DFT results

Crystal, Case, Theory, Remark, "O 1s binding energy shift in the initial-state approximation, relative to the O mean in the pristine film [eV]", "ΔEB(O 1s, initial state) with respect to the same site in the defect-free cell [eV]"
amorphous indium gallium zinc oxide with an atomic ratio of In:Ga:Zn = 2:1:1, "O atom (bonded to 3 In; 2.67 Å from the defect) at interstitial H (charge -1; as H on metal; nearest metals In at 1.8 Å, In at 1.9 Å, Ga at 2.8 Å, In at 3.4 Å and Ga at 3.5 Å)", r2SCAN meta-GGA, "not checked against measurements; a learned potential made the glass; usually not the lowest form at this charge; without the cell's charged background, about 0.2 eV higher per unit of positive charge; with the core hole its sign may differ", -0.67, -0.16